LDA run on Sc5Co4Ga in P4/mmm (remark: doubtful) finished: spin polarisation near the Fermi level = 17.73 %
vdW-DF2 run on MnAuZn2 in I-4m2, (100) surface plane, 4.0 Å thick (remark: doubtful) finished: spin polarisation near the Fermi level = -38.95 %
v2-sregTM run on Co3Ni4Al7 in P4mm, aluminum-site iron (site 1 of 7), 14.3% Fe substitution finished: spin polarisation near the Fermi level = -17.07 %, largest spin moment on one atom = 2.912 μB
HSE06 run on HfCoNiGa in F-43m, (110) surface plane, 4.2 Å thick finished: spin polarisation near the Fermi level = 7.02 %, largest spin moment on one atom = 1.696 μB